Neutral V$_{\mathrm{Br}}$ (site 2 of 2) in tetragonal CsCuBr$_3$ (cesium copper tribromide) in I4/mmm, No. 139 (30-atom host supercell) was studied in GAM, where its net spin moment of the cell equals 0.997 μB and its largest spin moment on one atom equals 0.255 μB.
CsLiHgF6 in P312 was studied in DFT-r2SCAN (remark: doubtful: the cells may differ in a second way, such as a distortion that only some of them made, so their differences needn't come from the stated change), where its density of states within about 0.4 eV of the Fermi level equals 0.604 states/eV per atom.